DFT results

## NbCoNiAl in F-43m
DFT (PBEsol) results
calculated band-gap energy: 0.00 eV

## HfZr<sub>2</sub>(001) in Cmcm, no. 63, 10.1 Å film
DFT (PBEsol) results
density of states within about 0.2 eV of the Fermi energy: 1.423 states/eV per atom

## Ga<sub>4</sub>NAs<sub>3</sub> in Amm2, no. 38, substitutional Si on the Ga site (next to 2 N), 1 in 16
DFT (r2SCAN) results
density of states within about 0.4 eV of the Fermi energy: 0.091 states/eV per atom

## Fr<sub>2</sub>NiCl<sub>6</sub> in Fm-3m, no. 225
hybrid DFT (HSE06) results
calculated maximum bandgap in the neighbourhood of the Fermi energy: 2.044 eV
calculated HOMO-LUMO gap: 2.044 eV

## SrRhNiSb<sub>2</sub>(100) in P4/nmm, no. 129, 4.5 Å film
HLE17 results
remark: doubtful: the k-mesh, or the interpolation on it, may be too coarse
work function Φ: 4.40 eV

## LaIr<sub>2</sub>Ge<sub>2</sub> in P4/nmm, no. 129
DFT-LDA results
density of states within about 0.2 eV of the Fermi energy: 0.574 states/eV per atom

## Y<sub>4</sub>RuCu<sub>2</sub>Zn(11-20) in R-3m, no. 166, 7.3 Å film
hybrid DFT (HSE06) results
calculated band-gap energy: 0.00 eV

## Ni<sub>6</sub>In<sub>2</sub>C(111) in Fm-3m, no. 225, 8.6 Å film
HISS results
density of states within about 0.2 eV of the Fermi energy: 0.365 states/eV per atom

## Ti<sub>4</sub>Ni<sub>4</sub>Ge<sub>3</sub>Si<sub>5</sub> in Pm, no. 6, substitutional Pt on the Ni site (site 1 of 4), 1 in 8
DFT (PBEsol) results
ΔE<sub>sub</sub>: -0.37 eV

## AgCu<sub>7</sub> in Cmmm, no. 65
BLYP results
density of states within about 0.4 eV of the Fermi energy: 0.276 states/eV per atom

## RuAsSe(110) in P2<sub>1</sub>/c, no. 14, 8.2 Å film
revTPSS results
E<sub>vac</sub> − E<sub>CBM</sub>: 4.76 eV

## Pd<sub>6</sub>Ga<sub>8</sub>Al in R-3, no. 148, neutral interstitial Ga, 30-atom cell
DFT-LDA results
density of states within about 0.4 eV of the Fermi energy: 0.259 states/eV per atom

## Sc<sub>2</sub>PtPd in P4/mmm, no. 123, neutral missing Pd atom, 32-atom cell, from the pure elements
hybrid DFT (HSE06) results
remark: doubtful: it includes the strain energy of another functional's geometry
energy of formation: 2.04 eV

## BaCaCdPAs in Cmc21
DFT (PBEsol) results
remark: without LO-TO splitting
maximum zone-center phonon frequency (no LO-TO splitting): 263 cm⁻¹

## SrAs2Se4 in P1
DFT (r2SCAN) results
atomic volume: 29.8 Å^3/atom

## TaSnPtS<sub>6</sub> in Cm, no. 8, 2D slab, 2 layers
r²SCAN+rVV10 results
cleavage energy: 0.33 J m-2